First-principles data

ordered Hf0.5Zr0.5O2 (P21, monoclinic), S-on-O substitution (SO), ordered alloy, 2a site coordinated by 2 Zr, 1 Hf and 1 O at an average distance of 2.21 Å by r²SCAN → Q_Bader(S), q = +6 2.49 e
ordered AlSb0.125As0.875 (F-43m, cubic), S-on-As substitution (SAs), ordered-alloy host, Wyckoff position 24g, coordinated by 4 Al atoms (mean bond length 2.47 Å) by r²SCAN → Q_Bader(S), q = +1 -1.66 e
clean GaAs(110), neutral S atom on As's site, 1.35 nm² cell by r2SCAN+rVV10 → Bader partial charge on sulfur in the outermost atomic layer -0.93 e, q(S) from Bader partitioning, layer 2 -0.96 e, third-layer S Bader charge -0.96 e, S Bader charge (4th atomic layer) -0.95 e, Bader atomic charge of S in layer 6 -0.96 e